DFT results

compound & symmetry & system & functional & remark & overall ΔE per removed atom [eV] \\
\hline
fluorinated monoclinic HfO2(-111), with 18.3 F per nm² & - & reaction Hf* + 4 F* + SiI4(g) → Hf vacancy + HfF3I(g) + SiFI3(g) at a top Hf atom (originally bonded to already come out onto the surface, 6.3 Å from its site, and has 6 F), in a rebuilt form of the surface, 1.31 nm² cell & r2SCAN+rVV10 & this method missed its lab check on which materials etch; the surface has many rebuilt forms, and lower ones may exist; the surface is metastable, as it has a lower form & 2.59 \\
AlF3/α-AlF3(01-12) with one AlF3 unit added & - & reaction Al* + 3 F* + Hacac(g) → AlF2(acac)(g) + HF(g) at the added Al atom (originally bonded to 5 F), 1.92 nm² supercell & rev-vdW-DF2//r2SCAN+rVV10 & r2SCAN+rVV10 missed its lab check on which materials etch & 1.81 \\
ScF3 (100) facet at its site of sixfold coordination & - & reaction Sc* + 3 F* + 3 Sn(acac)2(g) → Sc vacancy + Sc(acac)3(g) + 3 SnF(acac)(g) at a top Sc atom (originally bonded to 6 F), 1.62 nm² supercell & r2SCAN+rVV10 & this method missed its lab check on which materials etch; includes a rearrangement of the surface; the vacancy's form may be peculiar to r2SCAN+rVV10 & 2.61 \\
ZnF2(110) & - & reaction Zn* + 2 F* + SiCl4(g) → Zn vacancy + ZnFCl(g) + SiFCl3(g) at a top Zn atom (originally bonded to 5 F), 1.65 nm² cell & rev-vdW-DF2//r2SCAN+rVV10 & r2SCAN+rVV10 missed its lab check on which materials etch & 2.00 \\
crystalline LaCl3 & P63/m & etch reaction LaCl3(s) + 3 Hhfac(g) → La(hfac)3(g) + 3 HCl(g) & rev-vdW-DF2//r2SCAN+rVV10 & only r2SCAN+rVV10 has a lab check's verdict & 1.89 \\
amorphous AlOF & - & reaction Al* + 3 F* + Sn(acac)2(g) → Al vacancy + AlF2(acac)(g) + SnF(acac)(g) at a top Al atom (originally bonded to 4 F and 2 O), in a rebuilt form of the surface, 1.39 nm² cell & rev-vdW-DF2//r2SCAN+rVV10 & r2SCAN+rVV10 missed its lab check on which materials etch; one site of one small amorphous model & 3.37 \\
fluorinated bixbyite In2O3(111), with 3.4 F per nm² & - & reaction In* + 3 F* + 2 SiI4(g) → In vacancy + InFI2(g) + 2 SiFI3(g) at a top In atom (originally bonded to 3 O and 3 F), 1.78 nm² cell & ωB97M-V//r2SCAN+rVV10 & r2SCAN+rVV10 missed its lab check on which materials etch & 3.51 \\
bulk HfF4 & C2/c & etch reaction HfF4(s) + 2 Hacac(g) → HfF2(acac)2(g) + 2 HF(g) & HSE06-D3(BJ)//r2SCAN+rVV10 & only r2SCAN+rVV10 has a lab check's verdict & 1.83 \\
bare amorphous Al2O3 & - & reaction Al* + 3 Hacnac(g) → Al vacancy holding 3 H + Al(acnac)3(g) (acnac = 4-iminopent-2-en-2-olate) at a top Al atom (originally bonded to 3 O), 1.11 nm² cell & RPBE//r2SCAN+rVV10 & r2SCAN+rVV10 missed its lab check on which materials etch; one patch of a glass that a learned potential made & -1.85 \\
fluorinated monoclinic ZrO2(-111), with 18.0 F per nm² & - & reaction Zr* + 4 F* + 2 CO(g) → Zr vacancy + ZrF4(CO)2(g) at a top Zr atom (originally bonded to already come out onto the surface, 6.4 Å from its site, and has 6 F), in a rebuilt form of the surface, 1.33 nm² cell & RPBE//r2SCAN+rVV10 & not checked against measurements; the surface has many rebuilt forms, and lower ones may exist; the surface is metastable, as it has a lower form & 0.76 \\
LaF3 (0001) surface & - & reaction La* + 3 F* + 2 H(Me2amd)(g) → La vacancy + LaF(Me2amd)2(g) + 2 HF(g) (Me2amd = N,N'-dimethylacetamidinate) at a top La atom (originally bonded to 9 F), 1.33 nm² supercell & ωB97M-V//r2SCAN+rVV10 & r2SCAN+rVV10 missed its lab check on which materials etch & 7.43 \\
bulk ZnCl2 & Pna21 & etch reaction ZnCl2(s) + 2 CH3CN(g) → ZnCl2(CH3CN)2(g) & rev-vdW-DF2//r2SCAN+rVV10 & only r2SCAN+rVV10 has a lab check's verdict & 0.33 \\
GaF3(01-12) at its fivefold site & - & reaction Ga* + 3 F* + Al(CH3)3(g) → Ga vacancy + GaF2(CH3)(g) + AlF(CH3)2(g) at a top Ga atom (originally bonded to 5 F), 2.01 nm² cell & ωB97M-V//r2SCAN+rVV10 & r2SCAN+rVV10 missed its lab check on which materials etch & 2.91 \\
crystalline SnF4 & I4/mmm & etch reaction SnF4(s) + HNMe2(g) → SnF3(NMe2)(g) + HF(g) & r2SCAN+rVV10 & - & 2.46 \\
bulk NiCl2 & R-3m & etch reaction NiCl2(s) + 2 CNCH3(g) → NiCl2(CNCH3)2(g) & RPBE//r2SCAN+rVV10 & only r2SCAN+rVV10 has a lab check's verdict; another spin state is close in energy & -1.49 \\
fluorinated (110) face of rutile-phase SnO2 carrying 9.3 fluorine atoms per square nanometer & - & reaction Sn* + 4 F* + Si(CH3)3(OCH3)(g) → Sn vacancy + SnF3(OCH3)(g) + SiF(CH3)3(g) at a top Sn atom (originally bonded to 5 O and 1 F), 1.29 nm² supercell & HSE06-D3(BJ)//r2SCAN+rVV10 & r2SCAN+rVV10 missed its lab check on which materials etch; sensitive to the slab's thickness & 5.42 \\